As measured, W2C (phase not stated) has a work function of 4.58 eV (Richardson constant 190 A/cm2K2). Within DFT-r2SCAN, the (111) surface of W2C (Pbcn) (ending in W over W, W and 2 C) is found to have an electron work function of 4.17 eV.